Calculated properties

NbN (space group Fm-3m, #225), sheared along [-1-12] on (111), cell otherwise free to relax | r²SCAN (remark: in r2SCAN the structure is unstable, or nearly so, even before it's strained) | bond distance r_Nb–N (bond with the largest elongation, shear strain 0%) 2.206 Å | bond distance r_Nb–N (bond with the largest elongation, shear strain 1.4%) 2.213 Å | bond distance r_Nb–N (bond with the largest elongation, shear strain 3.5%) 2.225 Å | bond distance r_Nb–N (bond with the largest elongation, shear strain 7%) 2.251 Å | bond distance r_Nb–N (bond with the largest elongation, shear strain 10.5%) 2.281 Å | bond distance r_Nb–N (bond with the largest elongation, shear strain 14%) 2.316 Å